Calculated properties

When the (11$\bar{2}$0) surface plane of trigonal Ga$_{2}$AlPSb$_{2}$ in P3m1, trigonal (4.2 Å thin film) is calculated with PBEsol, the ionization potential (IP) is 5.21 eV.